Compound  Case  Functional  Remark  Result
CO* decomposition to C* and O* over carbon-covered Rh(211) (5.6 C adatoms per nm²)  1.07 nm² cell  optB88-vdW//rev-vdW-DF2  the same calculation in rev-vdW-DF2 missed its lab check on clean surfaces' barriers; the surface itself rearranges; the layer has a lower arrangement that the search missed; the layer rearranges into a lower form than its reference  activation barrier relative to the adsorbed reactant 2.77 eV; E_a of the reverse step, with the products adsorbed apart as the reference 1.40 eV
the reaction CHC(CF3)(O)O* → CF3C(O)O* + CH* on Ir(100)  -  r2SCAN+rVV10//rev-vdW-DF2  the same calculation in rev-vdW-DF2 missed its lab check  activation barrier relative to the adsorbed reactant 0.65 eV
CH3CH2I(ads) → CH2CH2I(ads) + H(ads) on Mo(110) at an O precoverage of 10.7 nm⁻²  1.12 nm² cell  rev-vdW-DF2  this method missed its lab check on clean surfaces' barriers; the layer has a lower arrangement that the search missed; the barrier may be too high, as the path starts above the reactants' lowest state; the layer rearranges into a higher form than its reference, and a lower one may exist; further bonds break past the saddle  activation barrier relative to the adsorbed reactant 1.18 eV
surface step Ru(chd)(CO)3* → Ru(CO)3* + chd* on the Ru(10-15) surface  chd: 1,3-cyclohexadiene  optB88-vdW//rev-vdW-DF2  the same calculation in rev-vdW-DF2 missed its lab check; the barrier may be far too high, as the path may not begin at the reactant's lowest pose; it probably has a faster way to split; DFT didn't follow the whole path  activation barrier relative to the adsorbed reactant 1.21 eV